Calculated properties

Compound & Space group & System & Method & Result \\
\hline
FePdP & P4/nmm & - & DFT-HSE06 & calculated band gap 0.00 eV \\
Zn2Ni3In & R-3m & - & DFT-HSE06 & calculated band gap 0.00 eV \\
cubic antiperovskite Mg3NSb & - & -1.6% biaxial strain in the (001) plane & DFT-r2SCAN & volume 16.0 Å³ per atom \\
ordered Hf0.5Zr0.5S2 & C2/m & -1.5% uniaxial strain along [010] & DFT (LDA) & volume 21.3 Å³ per atom \\